First-principles data

Within GGA-PBEsol, Mo diffusing along the Σ11 (113)[1-10] STGB of fcc Rh (remark: the same calculation in r2SCAN missed its lab check) is found to have an E_m of the substitutional Mo–Rh vacancy pair along [1-10] of 1.04 eV and an E_m of the substitutional Mo–Rh vacancy pair along [33-2] of 2.04 eV.